Calculated properties

When Zn2SiGeN4 (Pc) is calculated with r²SCAN, the theoretical density is 5.528 g/cm^3, the mean NN distance is 1.829 Å, the a-axis lattice constant is 5.105 Å, the cell length b is 5.339 Å, the c-axis lattice parameter is 8.128 Å and the ∠(a, c) of the conventional cell is 128.8 degrees.